With GGA-PBEsol, we obtain for TiPd₃ (#139) a ρ of 10.48 g/cm^3, an E_compound − E_competing phases of 50 meV per atom and a Fermi-level density of states of 0.52 per eV per atom.
With r2SCAN+U, we obtain for Lu₅Mo₂O₁₂ (#5) a formation energy per atom of -3.31 eV/atom.
Calculations on Ir₂ZnSn₂ (#54) (without spin polarization) with r²SCAN yield a volume per atom of 18.0 A^3/atom.
With GGA-PBEsol, we obtain for Li₂CuAl (#216) a magnetic moment of 0.00 Bohr magnetons per atom.
Calculations on ReP₃ (#62) with r2SCAN with the gap of HSE06, with independent particles yield an Im(ñ) of the film at 193 nm of 3.21 and an optical constant n of the film at a wavelength of 193 nm of 2.20.
With r2SCAN+rVV10, we obtain for InGeSe (R-3m) a formation energy per atom of -0.43 eV/atom.
With r²SCAN, we obtain for Ti₄V₄Fe₁₄NiBeSi₈ (#216) a formation energy per atom of -0.40 eV/atom.
With phonons alone in r2SCAN, at 300 K, we obtain for Sc₃B₃N (#164) (spin-orbit: if heavy) a phonon contribution to the electrical resistivity at 300 K at the r2SCAN level, with any spin-orbit coupling (SOC) correction included of 18.24 micro-ohm cm and an electronic mean free path ℓ at T = 300 K from r²SCAN, with any spin–orbit coupling correction included of 11.4 nm.
Calculations on Nb₂VSi₆ (#21) with r²SCAN yield a magnetic moment of 0.00 Bohr magnetons per atom.
With optB86b-vdW, we obtain for TlTe₂ (#164) a magnetic moment of 0.00 Bohr magnetons per atom.
Calculations on CaGa₂Ge₂As₂ (#166) with r2SCAN+rVV10 yield an E_compound − E_competing phases of -5 meV per atom.
Calculations on Ca₂Cu₃Zn₈Al₆ (#2) with r²SCAN yield a K0 of 90 GPa.